Computed values

pristine W(110), reaction Hf(NO3)4 → HfN4O12* (with its ring open) at a full inhibitor layer of acetic acid (bound by AcOH → C2H3O2* + ½ H2; 7.4 per nm²), 1.48 nm² supercell by rev-vdW-DF2//r²SCAN+rVV10 (remark: not checked against measurements; its electronic state is in doubt; other bonds change too; the inhibitors move aside, over an unknown barrier; the top may be a constrained point on the way into the layer) => ΔETS (vs. separated reactants) 1.03 eV
aminated m-HfO₂(001) with 3.8 bridging NH₂/nm² and 3.8 bridging OH/nm², reaction N-H* + MoCl5 → N-MoCl4* + HCl, 1.06 nm² supercell by optB88-vdW//r²SCAN+rVV10 (remark: r2SCAN+rVV10 missed its lab check on barriers; other bonds change too; the slab has a lower form) => ΔETS (vs. separated reactants) -0.84 eV
pristine Ru(0001), reaction [C8H17S]* + Hf(NMe2)4 → NMe2* + [C8H17S]Hf(NMe2)3 (Hf(NMe2)4 = tetrakis(dimethylamido)hafnium) at a full inhibitor layer of 1-octanethiol (bound by OctSH → C8H17S* + ½ H2; 5.7 per nm²), less one molecule per cell,, 1.57 nm² supercell by rev-vdW-DF2//r²SCAN+rVV10 (remark: not checked against measurements; from a constrained structure, not a true saddle; the reference layer relaxed to a lower form) => ΔETS (vs. separated reactants) 4.47 eV, activation energy from the adsorbed state 5.01 eV
amorphous SiO₂ with 4.1 OH/nm², reaction O-H* + MoO2Cl2 → O-MoO2Cl* + HCl at a full inhibitor layer of (dimethylamino)dimethyl(octyl)silane (bound by SiMe2(nOct)(NMe2) + H* → SiC10H23* + C2H7N; 2.8 per nm²), less one molecule per cell,, 1.45 nm² supercell by r²SCAN+rVV10 (remark: not checked against measurements; one patch of a glass that a learned potential made; the reference layer relaxed to a lower form; the slab has a lower form) => ΔETS (vs. separated reactants) 0.29 eV, activation energy from the adsorbed state 0.91 eV, ΔE_rxn (separated reactants → adsorbed products) 0.22 eV, reaction energy from the separated reactants to the separated products 0.24 eV